First-principles data

Ni-site W in the Σ5 (310)/[001] symmetric tilt GB of NiAl with the CsCl structure, 1.29 solutes per nm² of boundary by r2SCAN (remark: not checked against measurements) => E_seg (best site, relative to the matching site in bulk NiAl, negative if bound) -1.46 eV